Computed values

Formula; Space group; Case; Theory; Result
tetragonal ScMn; #123; double counting: fixed, bands: r2scan, kelvin: 600, wavelength: 5000; r²SCAN+DMFT at 600 K with a fixed double counting, paramagnetic, from the conductivity under 0.5 eV; plasma energy from the DMFT conductivity integrated up to 0.5 eV 3.64 eV
PbZnO2; Cmcm; -; r²SCAN+rVV10; "thermal-conductivity-weighted median phonon mean free path at 300 K from r2SCAN BTE calculations 30.9 nm; proportion of heat-carrying phonon scattering due to four-phonon interactions in an r2SCAN BTE calculation at 300 K 12.2 %"
La3Au3BiSb3; R3c; temperature: 900, bands: hse06, carriers: holes, doping: 19; strained cells' stresses (r²SCAN); longitudinal elastic stiffness given to AMSET 128 GPa
hexagonal PtAg; #187; -; r2SCAN; volume per atom 16.1 Å^3/atom